compound; space group; case; functional; remark; density of states N(E) averaged over approximately EF ± 0.2 eV [states/eV per atom]
Sc6AgTe2(10-10) surface; P-62m; film 13.5 angstroms in thickness; r²SCAN; -; 1.198
LaScPd2Ga2(10-10) surface; P-3m1; film 7.7 angstroms in thickness; BLYP; -; 0.908
Y4Al2O; I4/mmm; -; r²SCAN+rVV10; -; 0.436
CaPtSi; P213; (001) surface, 6.3 Å film; HSEsol; -; 0.403
Ca3Mg4; P63/m; (10-10) surface, 8.1 Å film; r²SCAN+D3(BJ); -; 0.820
ZrMoSi(100) surface; Pnma; film 10.4 angstroms in thickness; BLYP; -; 0.699
LaRhAsF(101) surface; P4/nmm; film 10.9 angstroms in thickness; r²SCAN+SOC; -; 0.308
SrRh2Ga2(100) surface; P4/nmm; film 8.7 angstroms in thickness; HLE17; doubtful; 0.372
Y4C2Te; R-3m; -; vdW-DF3-opt1; -; 0.603
V4MnAl(110) surface; P4/mmm; film 8.4 angstroms in thickness; HSE; -; 0.719
BaMgAuZn(11-20) surface; R3m; film 9.4 angstroms in thickness; r²SCAN+SOC; -; 0.640
RhPt4Al5; P4/m; (101) surface, 8.5 Å film; GGA-PBEsol; -; 0.397
lanthanum cobalt oxyphosphide(100) surface; P4/nmm; film 3.9 angstroms in thickness; DFT-LDA; doubtful; 0.545
Ti4MoBi; C2/m; -; r²SCAN; -; 0.589
La2PdAl6(10-10) surface; P-3m1; film 21.0 angstroms in thickness; GGA-PBEsol; -; 0.589
ZrTiZnGa(100) surface; I-4m2; film 4.1 angstroms in thickness; HSE; -; 1.110